formula & system & theory & spin population summed over all Au atoms [electrons] & spin population summed over all In atoms [electrons] & spin population summed over all Si atoms [electrons] \\
\hline
Si & complex formed by Au at a substitutional site and In at a substitutional site, net charge -1, electron spin 1/2, roughly Cs local symmetry & r²SCAN on HSE06 geometries & 0.16 & 0.01 & 0.83 \\